PBEsol+SOC predicts that CuGe2MnSr [I-4m2] (+3% uniaxial strain along [001]) has a magnetic moment of 0.6 Bohr magnetons per atom.
DFT-PBEsol predicts that HfNb6P4 [P-6m2] (remark: doubtful: the cell is unstable against strain in DFT) has an elastic stiffness c11 of 218.8 GPa, an elastic stiffness c12 of 265.6 GPa, an elastic stiffness c13 of 148.9 GPa, an elastic stiffness c33 of 270.8 GPa and an elastic stiffness c44 of 87.73 GPa.
PBEsol+U gives BiFeGa2O6 [R3] (on the lattice of BiIn2FeO6) a largest on-site spin moment of 4.136 Bohr magnetons.
HISS gives Ag2NiO4Pb [P2/m] (remark: not the ground state) a magnetic moment of 0.2 Bohr magnetons per atom.